Computed values

crystal & symmetry & case & theory & remark & computed bandgap energy [eV] & experiment \\
\hline
rock-salt InAs & Fm$\bar{3}$m, cubic & 1 GPa & r²SCAN & - & 0.0 & InAs (phase not stated) at ambient pressure: band gap 0.36 eV (typical value) \\
Pt$_2$SnS$_3$Se$_3$ & P3m1, trigonal & biaxial ε$_∥$ = -0.8%, (0001) plane & evGW0@r2SCAN & - & 1.3 & - \\
ordered InAu$_2$Sb$_{0.5}$P$_{0.5}$ & I4/mmm, tetragonal & - & HSE & - & 0.0 & - \\
Zn$_2$Ag$_2$Sr$_3$P$_4$ & P$\bar{3}$m1, trigonal & biaxial ε$_∥$ = +2.4%, (10$\bar{1}$0) plane & LAK & - & 0.0 & - \\
Zn$_3$Ag$_5$ & P2/m, monoclinic & - & HSE03 & - & 0.0 & - \\
BaBF5 & Pmn21 & - & HSE & - & 10.0 & - \\
Sc$_6$TeS$_4$ & C2/m, monoclinic & - & GGA-PBEsol & - & 0.0 & - \\
AgHF2 & P63/mmc & - & HISS & - & 4.7 & - \\
Fe$_3$MnP$_4$ & Pmm2, orthorhombic & - & HISS & - & 0.0 & - \\
LaNi2N4 & I41/a & - & HSE & - & 0.0 & - \\
Ta6Nb6PdPt3 & R3 & - & GGA-PBEsol & - & 0.0 & - \\
CrNaCs$_2$F$_6$ & Fm$\bar{3}$m, cubic & - & TPSS & - & 2.7 & - \\
FeScGe & I4/mmm, tetragonal & ↑↓↑↓ spin stacking of (001) planes & PBEsol+SOC & - & 0.0 & - \\
MnCo4Te6 & R-3 & -2% biaxial strain in the (0001) plane & GGA-PBEsol & not the ground state & 0.0 & - \\
CoRhSr$_2$N & P4/mmm, tetragonal & - & HSE & - & 0.0 & - \\
Y$_2$O$_3$ & Pbca, orthorhombic & - & r²SCAN & - & 5.1 & Y2O3 (Ia-3): band gap 5.6 eV (approximate value) \\
Bi$_6$Se$_4$S$_2$Te$_3$ & P$\bar{1}$, triclinic & - & r²SCAN & - & 1.3 & - \\
Mo2CrTaN4 & P-3m1 & on the lattice of Mo2CrRuN4 & r²SCAN & - & 0.0 & - \\
ErNiSb & F-43m & on the lattice of ErNiBi & HSEsol & doubtful & 0.2 & - \\
Mg2RuH6 & Fm-3m & +2% uniaxial strain along [111] & vdW-DF3-opt1 & - & 3.1 & - \\
C$_{12}$H$_{10}$Se$_2$ & P2$_1$/c, monoclinic & - & HSE06+D3 & - & 2.9 & - \\
BaSrSnS4 & I4mm & - & r²SCAN & - & 0.6 & - \\
Ru2RhNi2Ga5 & R-3m & +1% uniaxial strain along [0001], other dimensions held & rSCAN & - & 0.0 & - \\
Al$_{10}$IrCu & Pmmm, orthorhombic & - & r²SCAN & - & 0.0 & - \\